formula; symmetry; functional; remark; energy of formation [eV per atom]; observed
LiBeP; P-6m2; RPA@r2SCAN; -; 0.20; -
monoclinic Zr2HfGeO8; C2/m; DFT-r2SCAN; -; -3.25; -
hexagonal Bi2ZnCdRb2; P-6m2; DFT-r2SCAN; -; -0.38; -
B3 BeS; -; DFT-r2SCAN; -; -1.24; formation enthalpy = -56 kcal/mol (zincblende, 298.15 K, solution calorimetry)
trigonal AlVTi2C2; P3m1; DFT-r2SCAN; -; -0.83; -
LaGd2Pb9; P-3m1; DFT-r2SCAN; -; -0.44; -
orthorhombic Al3W3Nb2TaTi3; Imm2; mBEEF; -; -0.20; -
tetragonal Ti4Si3GeS4; I-42m; DFT (LDA); -; -1.14; -
hexagonal V3W2C5; P-6m2; DFT-r2SCAN; -; -0.21; -
rhombohedral Al5AsSb4; R3m; PET-MAD-S 1.6 (machine-learned potential); -; -0.31; -
orthorhombic Al3In2As3Sb2; Imm2; vdW-DF-cx; doubtful: it includes the strain energy of another functional's geometry; -0.24; -
tetragonal CuLi4KO2Se; P4/mmm; DFT-PBEsol; -; -1.23; -
cubic Hf3Sb; Pm-3n; DFT-PBEsol; -; -0.30; -
Hf3Sn; Pm-3n; optB88-vdW; -; -0.20; -
monoclinic SnMgPb2Se4; P2/m; DFT-r2SCAN; -; -0.77; -
rhombohedral LaCa2C2; R-3m; SevenNet-0 (machine-learned potential); doubtful: it includes the strain energy of another functional's geometry; 0.27; -
In3GaP3As; R3m; r2SCAN+D3(BJ)-ATM; -; -0.36; -
rhombohedral NbTl2IO6; R3m; SevenNet-l3i5 (machine-learned potential); -; -1.23; -
orthorhombic IrTi; Cmcm; MS-B86bl; doubtful: it includes the strain energy of another functional's geometry; -0.90; -
rhombohedral VWTe4; R3m; TM; doubtful: it includes the strain energy of another functional's geometry; -0.25; -
orthorhombic AuRh2Mg3; Cmmm; r2SCAN+rVV10; -; -0.55; -
cubic Bi3In4P; P-43m; DFT-HSE06; doubtful: it includes the strain energy of another functional's geometry; -0.08; -
orthorhombic AlSrBaGe; Amm2; DFT-r2SCAN; -; -0.51; -
Zn2HfO4; Cmmm; DFT-PBEsol; -; -2.26; -